[r²SCAN] TiSi2 [Cmcm], Ge on Si's site, the 4c Si site whose nearest neighbor is Si at 2.51 Å (remark: not checked against measurements): formation energy above that of the most favorable Ge site, at the Ti-rich extreme where the formation energy of a native defect falls to zero = 0.02 eV, formation energy above that of the most favorable Ge site, at the Si-rich extreme where the formation energy of a native defect falls to zero = 0.02 eV, formation energy relative to the most stable Ge site, at the midpoint of the chemical potential range = 0.02 eV
[HSE] amorphous Al₂O₃ film on amorphous SiO₂, Al atom (bonded to 4 O at 1.70 to 1.93 Å; 2.6 Å from the defect's centre; 3.0 Å into the amorphous Al2O3 from the interface) at an O vacancy (charge +2; 0.6 Å into the amorphous Al2O3 from the interface) in a stack (remark: one small model of the interface): aluminum partial atomic charge (IAO scheme, ground state) = 1.40 e
[ωB97M(2)//PBE0-D3(BJ)] gas-phase reaction AlH2(CH3CH(CH3)O) → AlH2(CH3) + CH3CHO (remark: the same calculation in ωB97M-V missed its lab check on main-group barriers; the saddle lies below the separated products): enthalpy of activation at 298 K for a single step = 164.8 kJ/mol
[LAK ΔSCF on r2SCAN geometries] a-InGaZnO₄ at a low density of 5.24 g/cm³, O atom (neighbours Ga at 1.83 Å (which has 4 O), In at 2.09 Å (5 O), In at 2.19 Å (5 O)), pristine, quenched model 4 (remark: not checked against measurements; a learned potential made the glass): O 1s core-level binding energy shift relative to the O average in the defect-free film = -0.06 eV
[PBE0-D3(BJ)//ωB97X-D3(BJ)] gaseous BH(OH2), name: aquahydridoboron (remark: not checked against measurements; a structure keeps a stray imaginary mode; the neutral has a lower form; more diffuse functions might bind the anion more): adiabatic EA with the anion optimized to a complex of weakly interacting fragments = 3.71 eV
[B2GP-PLYP-D3(BJ)//ωB97X-D3(BJ)] gas-phase electron-impact dissociative ionization GaClBr₂ + e⁻ → Cl⁺ + GaBr₂ + 2e⁻ (remark: not checked against measurements): thermodynamic threshold (T = 0 K) = 16.91 eV
[RPBE//rev-vdW-DF2] adlayer of dmbd on Ru(10-15), 1.35 nm² cell, dmbd: 2,3-dimethylbutadiene (remark: not checked against measurements; a forced packing, past saturation): average binding energy per adsorbate at 3.7 per nm², with negative meaning bound = 0.44 eV
[GGA-PBEsol] Heusler AlHfNi₂ (remark: not checked against measurements): combined area of the spin-up and spin-down Fermi surfaces = 32.9 Å⁻², Fermi velocity averaged over the Fermi surface = 4.27 ×10⁵ m/s, electronic density of states at the Fermi energy, N(E_F) = 0.695 states/(eV atom)